Computed values

formula  system  theory  shortest B–N interatomic distance [Å]  k$_{stretch}$(B–N) for the nearest N [eV/Å²]  shortest B–Al interatomic distance [Å]  k$_{stretch}$(B–Al) for the nearest Al [eV/Å²]  distance from B to each of its 2nd to 4th closest Al neighbours [Å]  B–Al stretching force constant for the 2nd to 4th nearest Al atoms [eV/Å²]
wurtzite aluminium nitride  B interstitial (B$_\text{i}$), charge state +1  HSE  1.28  63.7  1.97  15.4  2.41  3.5